{"compound": "Si(CH3)2 on the (110) surface of tungsten", "method": "rev-vdW-DF2", "smallest bond length between Si of the adsorbate and W of the surface [Å]": 2.56, "smallest bond length between C of the adsorbate and W of the surface [Å]": 2.60, "longest intra-adsorbate C-H bond length [Å]": 1.13, "longest intra-adsorbate C-Si bond length [Å]": 1.97}